Task: estimate the r²SCAN ΔSCF on r²SCAN+rVV10 geometries result for a surface Ru atom (bonded to 9 Ru, and to I of the adsorbate; 1.2 Å below the adsorbate-free surface's top heavy atom) beside intact adsorbed SiH2I2 on Ru(0001)-p(2×2)-O (θ = 1/4, hcp sites) (surface coverage 0.99 nm⁻²) (remark: its lab check passed, but had no case like this; at best metastable, as a reacted form is lower).
Answer: binding energy Eb of the ruthenium 3d5/2 level with respect to the Fermi energy after calibration to one experimental line 279.59 eV, Ru 3d5/2 core-level shift with respect to the substrate line -0.40 eV, initial-state part of BE(Ru 3d5/2) − BE(substrate Ru 3d5/2) -0.39 eV and final-state contribution to the Ru 3d5/2 core-level shift relative to the substrate peak -0.01 eV

Q: What does r²SCAN ΔSCF on r²SCAN+rVV10 geometries give for a surface Ru atom (bonded to 6 Al and 4 Ru, and to O and N of the adsorbate; 0.1 Å above the adsorbate-free surface's top heavy atom) beside intact adsorbed Co(CO)3(NO) on bare, unpassivated (110) RuAl (surface coverage 1.00 nm⁻²) (remark: its lab check passed, but had no case like this; its calibration, in a metal, may not carry over; at best metastable, as a reacted form is lower)?
A: The binding energy Eb of the ruthenium 3d5/2 level with respect to the Fermi energy after calibration to one experimental line is 279.13 eV.